crystal & symmetry & case & method & remark & surface energy γ [J/m2] \\
\hline
MgNiO$_{3}$ & R$\bar{3}$, no. 148 & (0001) facet, slab thickness = 13.5 Å & DFT (LDA) & doubtful: it includes the strain energy of another functional's geometry & 1.1 \\
Ga$_{4}$AlP$_{3}$As$_{2}$ & R3m, no. 160 & (11$\bar{2}$0) facet, slab thickness = 7.8 Å & optB88-vdW & doubtful: it includes the strain energy of another functional's geometry & 0.8 \\
Hf$_{3}$Ti$_{2}$N$_{5}$ & I4/mmm, no. 139 & (110) facet, slab thickness = 8.8 Å & mBEEF & doubtful: it includes the strain energy of another functional's geometry & 1.4 \\
ScAgZn$_{2}$ & F$\bar{4}$3m, no. 216 & (110) facet, slab thickness = 11.3 Å & DFT (LDA) & doubtful: it includes the strain energy of another functional's geometry & 1.5 \\